HSE06 gives the cadmium-iron pair (Cd_Ga–Fe_Ga) in wurtzite gallium nitride (charge -1, spin 5/2, about Cs symmetry, nucleus: Ga with 4 N at 1.90 to 1.95 Å, 3.24 Å from the atom with the most spin, mean of 2 alike) (remark: the isotropic part lacks core polarization) an isotropic hyperfine parameter a(⁶⁹Ga) of 5.80 MHz and a b(⁶⁹Ga) (axial hf term, A∥ = a + 2b) of 0.85 MHz.